DFT results

## hexagonal CrRaS₃ (space group P6₃/mmc, #194)
r2SCAN results
avg. Bader vol. (Ra): 29.2 Å^3
avg. Bader vol. (Cr): 9.0 Å^3
avg. Bader vol. (S): 25.7 Å^3